[DD-PBE0 on HSE06 geometries] monoclinic HfO2 in P21/c, Sc on Hf's site next to Sc on Hf's site, charge -1, spin 1/2, about C1 symmetry, nucleus: Sc with 7 O at 2.06 to 2.26 Å, part of the defect, 2.14 Å from the atom with the most spin (remark: not checked against measurements; this charge is never the stable one): ⁴⁵Sc quadrupolar coupling constant CQ = -3.77 MHz
[HSE] GaN, Sc-vacancy pair (ScGa–VN), charge +2, spin 1/2, about Cs symmetry, nucleus: Sc with 3 N at 2.02 to 2.05 Å, part of the defect and with the most spin (remark: not checked against measurements): ⁴⁵Sc quadrupolar coupling constant CQ = -33.8 MHz, EFG asymmetry (Vxx − Vyy)/Vzz = 0.16
[PBEsol on HSE06 geometries] monoclinic ZrO2, Ga-Sc pair (GaZr–ScZr), charge -1, spin 1/2, about C1 symmetry, nucleus: Sc with 7 O at 2.06 to 2.29 Å, part of the defect, 2.29 Å from the atom with the most spin (remark: not checked against measurements; this charge is never the stable one; the sign means little, as η is near 1): ⁴⁵Sc quadrupolar coupling constant CQ = -10.2 MHz